DFT results

Compound	Symmetry	Functional	Net moment [μB/atom]
Pd6CuTe	Fm-3m, #225	r²SCAN	0.00